Within r²SCAN, the (100) surface of SnPtO4 (Cmmm) (9.8 Å film) is found to have a computed energy gap of 0.0 eV.
InGa<sub>2</sub>As<sub>2</sub>Sb (#119) was studied in HSE06, where its computed energy gap equals 0.4 eV.
Within optB86b-vdW, the (100) surface of In2SeS (Pmn21) (10.1 Å film) is found to have a computed energy gap of 1.2 eV.
a Ni<sub>5</sub>Ga<sub>2</sub>Sb(100) slab (#139) (slab thickness = 9.3 Å) was studied in rMS-RPBEl, where its computed energy gap equals 0.0 eV.
Within WC, Mg<sub>3</sub>TlInGa<sub>3</sub> (#5) is found to have a computed energy gap of 0.0 eV.
Within HSE06, Ba<sub>6</sub>RuPtPd<sub>8</sub>Au<sub>8</sub> (#3) is found to have a computed energy gap of 0.0 eV.
The (10-10) surface of NaICl2 (P63/mmc) (11.4 Å film) was studied in HSE06, where its computed energy gap equals 2.6 eV.
The (10-10) surface of Rb2LiCrI6 (P-3m1) (20.5 Å film) was studied in HISS, where its computed energy gap equals 2.3 eV.
Within HSE06, a Pd<sub>4</sub>In<sub>3</sub>Al(110) slab (#123) (slab thickness = 11.1 Å) is found to have a computed energy gap of 0.0 eV.
A sheet of Sn<sub>2</sub>Se<sub>3</sub>S was studied in HSE06@PBE, where its computed energy gap equals 1.5 eV.
VMo<sub>2</sub> (#11) was studied in HISS, where its computed energy gap equals 0.0 eV.
A sheet of Au2SbF8 (C2/m) (1 layer) was studied in HSE06+D3(BJ), where its computed energy gap equals 0.0 eV.
a Sr<sub>2</sub>AgGa(010) slab (#38) (slab thickness = 6.8 Å) was studied in HISS, where its computed energy gap equals 0.0 eV.
Within GW (G0W0 from PBEsol), MgCdSeTe (#160) is found to have a computed energy gap of 1.8 eV.
a Sr<sub>3</sub>RhIn<sub>3</sub>Sn<sub>2</sub>(10-10) slab (#189) (slab thickness = 13.3 Å) was studied in PBEsol, where its computed energy gap equals 0.0 eV.
Within HISS+SOC, a Ga<sub>5</sub>N<sub>2</sub>P<sub>2</sub>Sb(11-20) slab (#160) (slab thickness = 5.5 Å) is found to have a computed energy gap of 0.9 eV.
Within LDA+SOC, CrIr<sub>4</sub> (#87) is found to have a computed energy gap of 0.0 eV.
Within HSE06, Ca2PdAl3 (P63/mmc) is found to have a computed energy gap of 0.0 eV.
Within PBEsol, CdZn<sub>2</sub>Se<sub>3</sub> (#156) is found to have a computed energy gap of 0.7 eV.
HfNH (F-43m) was studied in HSE06, where its computed energy gap equals 3.0 eV.
Ag3Hg2In3Te2Se6 (P1) was studied in r²SCAN+D4 (remark: doubtful: the gap is so narrow that the bands may be crossed or inverted), where its computed energy gap equals 0.1 eV.
Sr<sub>2</sub>ZnGa<sub>2</sub> (#12) was studied in HSE06, where its computed energy gap equals 0.0 eV.
Within HSE06, a VMo<sub>2</sub>CrN<sub>4</sub>(11-20) slab (#187) (slab thickness = 5.5 Å) is found to have a computed energy gap of 0.0 eV.
Within r²SCAN, an Ag<sub>2</sub>TeS<sub>3</sub>(010) slab (#9) (slab thickness = 17.0 Å) is found to have a computed energy gap of 1.6 eV.